First-principles data

Q: What does DFT (LDA) give for half-Heusler TiRhSb (F-43m)?
A: The average volume per atom is 18.2 Å3/atom.